DFT results

m-hafnium oxide, vacancy on the oxygen sublattice, charge -1, spin 1/2, on the O site with 4 Hf at a mean 2.20 Å, about C1 symmetry, nucleus: O with 4 Hf at 2.12 to 2.24 Å, 3.91 Å from the atom with the most spin by hybrid DFT (HSE06) -> principal ¹⁷O hyperfine value (smallest in size) -0.20 MHz, principal ¹⁷O hyperfine value (middle in size) -0.51 MHz, principal ¹⁷O hyperfine value (largest in size) -12.4 MHz, core-polarization part of the isotropic ¹⁷O hyperfine coupling 2.50 MHz
alpha-quartz silica in P3221, trigonal, silver at an interstitial site, charge +2, spin 1/2, about C2 symmetry, nucleus: O with 2 Si at 1.63 to 1.66 Å and 1 Ag at 2.50 Å, 2.5 Å from the atom with the most spin, mean of 2 alike by hybrid DFT (HSE06) -> principal ¹⁷O hyperfine value (smallest in size) -10.0 MHz, principal ¹⁷O hyperfine value (middle in size) -10.1 MHz, principal ¹⁷O hyperfine value (largest in size) -24.1 MHz, core-polarization part of the isotropic ¹⁷O hyperfine coupling 3.42 MHz